Q: What does r²SCAN+rVV10 give for a single Fe adatom on diamond(111), with one H on each top C atom?
A: The shortest interatomic distance to H at the equilibrium adsorption site (lowest in energy) is 2.39 Å, the perpendicular height over the clean surface's highest atom, in the most favorable site is 1.94 Å, the Bader charge at the preferred adsorption site is 0.04 e and the Hirshfeld spin moment (absolute value) of the adsorbed atom at its global-minimum adsorption site is 3.89 μ_B.